Calculated properties

gaseous Au(PMe3)⁻, singlet, in loosely held pieces, anion of: (trimethylphosphine)gold by ωB97X-D3(BJ) => net atomic charge of gold in the Hirshfeld scheme -0.79 e
gaseous AuCl⁻, doublet, anion of: gold monochloride by ωB97X-D3(BJ) => net atomic charge of gold in the Hirshfeld scheme -0.43 e, net atomic charge of chlorine in the Hirshfeld scheme -0.57 e, spin population (Hirshfeld) of the gold atom 0.85, spin population (Hirshfeld) of the chlorine atom 0.15
gaseous Au(C2H4)⁻, singlet, in loosely held pieces, anion of: (ethylene)gold by ωB97X-D3(BJ) => net atomic charge of gold in the Hirshfeld scheme -0.85 e
gaseous AuMe(PMe3), name: methyl(trimethylphosphine)gold by ωB97X-D3(BJ) => net atomic charge of gold in the Hirshfeld scheme 0.05 e, q_Hirshfeld(CH₃) -0.29 e, Hirshfeld charge on the trimethylphosphine ligand 0.24 e
gaseous AuMe(CNMe)⁺, doublet, cation of: methyl(methyl isocyanide)gold by ωB97X-D3(BJ) => net atomic charge of gold in the Hirshfeld scheme 0.51 e, q_Hirshfeld(CH₃) 0.16 e, Hirshfeld charge on the methyl isocyanide ligand 0.34 e, spin population (Hirshfeld) of the gold atom 0.43, Hirshfeld spin population of the methyl group 0.56, Hirshfeld spin population on the methyl isocyanide ligand 0.02
gaseous AuMe(C2H4)⁺, doublet, cation of: (ethylene)(methyl)gold by ωB97X-D3(BJ) => net atomic charge of gold in the Hirshfeld scheme 0.54 e, q_Hirshfeld(CH₃) 0.18 e, q_Hirshfeld(C2H4) 0.28 e, spin population (Hirshfeld) of the gold atom 0.38, Hirshfeld spin population of the methyl group 0.56, Hirshfeld spin population on the ethylene ligand 0.06
gaseous AuMe(C2H4)⁻, doublet, anion of: (ethylene)(methyl)gold by ωB97X-D3(BJ) => net atomic charge of gold in the Hirshfeld scheme 0.00 e, q_Hirshfeld(CH₃) -0.44 e, q_Hirshfeld(C2H4) -0.56 e, spin population (Hirshfeld) of the gold atom 0.11, Hirshfeld spin population of the methyl group 0.04, Hirshfeld spin population on the ethylene ligand 0.85
gaseous AuMe(PF3), name: methyl(trifluorophosphine)gold by ωB97X-D3(BJ) => net atomic charge of gold in the Hirshfeld scheme 0.16 e, q_Hirshfeld(CH₃) -0.26 e, net Hirshfeld charge of the PF3 fragment 0.10 e
gaseous AuS⁻, singlet, anion of: gold monosulfide by ωB97X-D3(BJ) => net atomic charge of gold in the Hirshfeld scheme -0.24 e, net atomic charge of sulfur in the Hirshfeld scheme -0.76 e
gaseous Au(C2H4)⁺, singlet, cation of: (ethylene)gold by ωB97X-D3(BJ) => net atomic charge of gold in the Hirshfeld scheme 0.65 e, q_Hirshfeld(C2H4) 0.35 e
gaseous AuBr2⁻, singlet, anion of: gold dibromide by ωB97X-D3(BJ) => net atomic charge of gold in the Hirshfeld scheme -0.02 e, Hirshfeld atomic charge of each Br -0.49 e
gaseous AuMe3⁺, doublet, cation of: trimethylgold by ωB97X-D3(BJ) => net atomic charge of gold in the Hirshfeld scheme 0.58 e, least positive Hirshfeld (stockholder) charge on one coordinated methyl group 0.14 e, most positive Hirshfeld ligand charge q(CH3) 0.15 e, spin population (Hirshfeld) of the gold atom 0.13, lowest Hirshfeld ligand spin population ρs(CH3) -0.04, highest Hirshfeld spin population on one methyl ligand 0.45